Simulation summary

According to DFT-r2SCAN, TaMnPt6 (space group P4/mmm) has a ΔEf of -0.68 eV per atom.
According to r2SCAN+rVV10, Rb2Ag2ZrS4 (space group C222) has a ΔEf of -1.19 eV per atom.
According to DFT-r2SCAN, Sc3Sb2S (space group P-3m1) has a ΔEf of -1.40 eV per atom.
According to r2SCAN+rVV10, LaSi3N5 (space group P212121) has a ΔEf of -1.54 eV per atom.
At the r2SCAN+rVV10 level, Sn4GeTe4Se (space group R3m) shows a ΔEf of -0.26 eV per atom.
At the r2SCAN+rVV10 level, Y4BCl5 (space group C2/m) shows a ΔEf of -2.01 eV per atom.
According to r2SCAN+rVV10, Zr3WN6 (space group Ia-3) has a ΔEf of -1.45 eV per atom.
At the DFT-HSE06 level, perovskite GdScO3 shows a ΔEf of -3.64 eV per atom.
According to DFT-r2SCAN, ziesite (Cu2V2O7) has a ΔEf of -1.89 eV per atom.
According to DFT-r2SCAN, hcp Zn (space group P63/mmc) has a ΔEf of 0.00 eV per atom.
According to r2SCAN+rVV10, B2 CaCd (space group Pm-3m) has a ΔEf of -0.36 eV per atom.
According to r2SCAN+rVV10, TlCaCl3 (space group Cmcm) has a ΔEf of -2.19 eV per atom.
According to r2SCAN+rVV10, Sb2N5F11 (space group C2/c) has a ΔEf of -1.56 eV per atom.
According to DFT-r2SCAN, V3GeN (space group Cmcm) (NM calculation) has a ΔEf of -0.80 eV per atom.
At the r2SCAN+rVV10 level, Pb2GeTe3 (space group P3m1) shows a ΔEf of -0.31 eV per atom.
At the DFT-r2SCAN level, Y2AuAl6Ge4 (space group R-3m) shows a ΔEf of -0.50 eV per atom.
According to DFT-r2SCAN, Zr2Ge3 (space group Fmmm) has a ΔEf of -0.66 eV per atom.
At the r2SCAN+rVV10 level, V2Te2O9 (space group Fdd2) shows a ΔEf of -1.87 eV per atom.
At the DFT-r2SCAN level, half-Heusler ScPdSb shows a ΔEf of -1.14 eV per atom.
At the DFT-r2SCAN level, La3Ag4Si4 (space group Immm) shows a ΔEf of -0.53 eV per atom.
At the DFT-r2SCAN level, Gd2RhSi3 (space group P6/mmm) shows a ΔEf of -0.96 eV per atom.
According to DFT-r2SCAN, MnFeB (space group Ima2) has a ΔEf of -0.23 eV per atom.
According to DFT-r2SCAN, Mg2InN (space group P63/mmc) has a ΔEf of -0.57 eV per atom.
At the r2SCAN+rVV10 level, Ba3Hg3Bi4 (space group I-43d) shows a ΔEf of -0.74 eV per atom.